Calculated properties

crystal; symmetry; theory; hole Frohlich coupling; hole polaron binding [meV]; hole polaron mass [m_e]; mean longitudinal polar phonon [meV]
Sr2CaS3; Immm, orthorhombic; r2SCAN+rVV10 and r2SCAN; 2.29; 89; 1.4; 38
ZnAlPS; R3m; r2SCAN; 0.674; 32; 0.67; 47
MgAl2TiO6; R3; r2SCAN; 4.17; 420; 9.3; 95
Ba2SrAs2; P2_1/c, monoclinic; r2SCAN+rVV10 and r2SCAN; 2.69; 47; 2.3; 17